Calculated properties

1. Ni4AuCuSn2 in R-3m, Co substituting for Ni (next to 3 Au, 1 Cu, 6 Ni and 4 Sn), 6.25% Co: r2SCAN cell length a 4.246 Å, length of lattice vector c 21.05 Å, ⟨d⟩ from the doped site to its 14 NNs 2.800 Å, change in average atomic volume -0.110 %
2. bcc indium, (110) face, 10.8-Å-thick slab: PBE N(E) within ~0.2 eV of E$_F$ 0.531 states/eV per atom
3. trigonal FeAl$_2$F$_9$ in #164: PBE cell length a 5.266 Å, length of lattice vector c 6.480 Å, theoretical density 2.996 g cm⁻³, ⟨d$_{NN}$⟩ 1.833 Å, average bond length from Al to its 6 closest atoms 1.826 Å
4. orthorhombic AlIn$_3$P$_2$AsSb in #25: PET-MAD-S 1.6+D3(BJ) (machine-learned potential) Hill-averaged shear modulus G$_H$ 29.59 GPa, Young's modulus (Voigt–Reuss–Hill average) 76.46 GPa, maximum zone-centre vibrational frequency of the computational cell 391.4 cm-1, mixing energy relative to In$_4$P$_2$AsSb and Al$_4$P$_2$AsSb in the Pmm2 structure 2.245 meV atom⁻¹, isotropic Poisson ratio (VRH) 0.292, Vickers hardness (empirical model) 4.468 GPa
5. IrCoAl2 in Fm-3m, (110) surface, 8.3 Å film: PBEsol WF 5.02 eV
6. θ-Al2O3 in C2/m, (100) surface, 5.8 Å film: revPBE E$_{vac}$ − E$_{VBM}$ 6.85 eV
7. monoclinic Ge$_2$Si in #12, Mn atom occupying a Si lattice site (next to 4 Ge), x_Mn = 25%: LDA net spin magnetic moment per cell 3.055 μB, largest atomic spin magnetic moment 3.055 μB
8. orthorhombic ordered NbAs$_{0.5}$P$_{0.5}$ in #44, (010) face, 8.5-Å-thick slab: SCAN (remark: doubtful: it includes the strain energy of another functional's geometry) γ$_{surf}$ 2.68 J m⁻²
9. GeSi3 in P21/m: PBE cell length a 6.758 Å, unit-cell parameter b 3.904 Å, length of lattice vector c 12.89 Å
10. monoclinic TiNb$_2$Al$_9$ in #12, neutral Al-site vacancy (site 2 of 5), 36-atom simulation cell: AM05 N(E) within ~0.4 eV of E$_F$ 0.404 states/eV per atom
11. rhombohedral ordered SnSe$_{0.5}$Te$_{0.5}$ in #166, (11$\bar{2}$0) face, 6.5-Å-thick slab: PBEsol WF 4.32 eV
12. ZnGeS3 in R3c: PET-MAD-S 1.6+D3(BJ) (machine-learned potential) elastic modulus C$_{11}$ 132.2 GPa, elastic modulus C$_{12}$ 95.27 GPa, elastic modulus C$_{13}$ 50.27 GPa, elastic modulus C$_{33}$ 128.7 GPa, elastic modulus C$_{44}$ 2.33 GPa, maximum zone-centre vibrational frequency of the computational cell 370.8 cm-1
13. SiO2 in P3121: LDA cell length a 4.866 Å, length of lattice vector c 5.365 Å; vs measured: a = 4.903, c = 5.393 Å (quartz)
14. MoGeSi in I4mm, (110) surface, 11.5 Å film: BLYP WF 3.83 eV
15. BiSbSeTe2 in C2/m, sheet, 2 layers: PBE+D3 E$_{vac}$ − E$_{CBM}$ 4.49 eV
16. Mo$_3$SeS$_5$, Br atom occupying a S lattice site (site 1 of 3) in a sheet, x_Br = 20%: PBEsol separation of the outermost nuclei along the surface normal 3.441 Å, ⟨d⟩ from the doped site to its 3 NNs 2.642 Å, ΔA$_{atom}$/A$_{atom}$ 0.621 %
17. rhombohedral Mo$_2$Si$_3$C$_5$ in #160, In atom occupying a Si lattice site (site 3 of 3), 1 in every 12 substituted: PBE N(E) within ~0.4 eV of E$_F$ 0.345 states/eV per atom
18. orthorhombic silver copper sulfide in #63, (010) face, 10.3-Å-thick slab: PBE+D3(BJ) (remark: doubtful: it includes the strain energy of another functional's geometry) γ$_{surf}$ 0.75 J m⁻²
19. NiNb2S5 in Cmcm, sheet, 1 layer: PBE+D3(BJ) cleaving energy 0.47 J m⁻²
20. PbO-type iron telluride, 2D form, layer count 3: LDA N(E) within ~0.2 eV of E$_F$ 0.643 states/eV per atom, spin polarization near the Fermi level 35.81 %, largest atomic spin magnetic moment 2.376 μB
21. cubic CuAg$_3$Br$_4$ in #215: PET-MAD-S 1.6+D3(BJ) (machine-learned potential) ΔE$_f$ -0.48 eV/atom
22. GeBiSbTe4 in R3m, 2D slab, thickness of 2 layers: rVV10 (remark: doubtful) E$_{vac}$ − E$_{VBM}$ 4.83 eV
23. rhombohedral HfSSe in #160, 2D form, layer count 3: PBE+D3(BJ) (remark: doubtful) E$_{vac}$ − E$_{CBM}$ 6.05 eV
24. ScGaN2 in P3m1, (11-20) surface, 5.1 Å film: PBE ⟨d$_{NN}$⟩ 1.956 Å, distance between the top and bottom atomic planes of the slab 3.544 Å, shortest interatomic distance 1.872 Å
25. trigonal ordered Sn$_{0.5}$Ge$_{0.25}$Si$_{0.25}$ in #156: r2SCAN N(E) within ~0.4 eV of E$_F$ 0.121 states/eV per atom
26. spinel ZnNi$_2$O$_4$: PBEsol net magnetic moment μ 0.28 μB/atom
27. Ta2NbSi6 in C222, neutral Ta vacancy, 36-atom cell: RPBE N(E) within ~0.4 eV of E$_F$ 0.295 states/eV per atom
28. rhombohedral PdCuGe$_4$ in #166: PET-OMat-S (machine-learned potential) ΔE$_f$ -0.04 eV/atom
29. rhombohedral InGa$_2$AlSb$_4$ in #160, neutral Al self-interstitial, 32-atom simulation cell: PBEsol maximum atomic displacement in the host lattice 2.687 Å
30. MnFe in P4/mmm, (110) surface, 5.1 Å film: PBEsol (remark: doubtful) ⟨d$_{NN}$⟩ 2.393 Å, distance between the top and bottom atomic planes of the slab 3.364 Å, shortest interatomic distance 2.386 Å
31. Sn3Si5Ge8 in P1: PBE cell length a 4.117 Å, unit-cell parameter b 7.119 Å, length of lattice vector c 14.30 Å
32. PdTiMoS6 in Cm, sheet, 1 layer: PBE+D3(BJ) cleaving energy 0.57 J m⁻²